DFT results

Task: estimate the RPBE on r2SCAN geometries result for a recoiling B atom in cubic boron nitride (F4̄3m, no. 216) (bonded to 4 N, 184-atom cell at 0 K, kicked about 3° off [111], 3° from pointing at a bonded neighbour, on a line that passes 0.1 Å from the N atom 1.6 Å ahead, one trajectory after a recoil of 39.1 eV) (remark: not checked against measurements).
Answer: E_stored (relaxed defect configuration) 14.38 eV